We ran HSE06 on yttrium manganese iron germanide (YMnFeGe2) (No. 119) (-0.75% biaxial strain in the (001) plane) and found that its average DOS within approximately ±0.2 eV of the Fermi level is 0.393 states/eV per atom, its spin polarisation near the Fermi level is -20.25 % and its highest spin magnetic moment among all atomic sites is 3.545 μ_B. When Pd9CoSn2 intermetallic (No. 123) is calculated with r2SCAN, the formation energy is -0.3 eV per atom. We ran PBEsol+D3(BJ) on Au3AsS4 (Pmn21) (remark: doubtful: the gap is so narrow that the bands may be inverted) and found that its hole effective mass (harmonic mean over directions) is 0.383 m_0. We ran r2SCAN+SOC on scandium titanium lead nitride (ScTiPbN) (No. 164) (P-3m1 order with 0% unlike pairs) and found that its average DOS within approximately ±0.4 eV of the Fermi level is 0.475 states/eV per atom.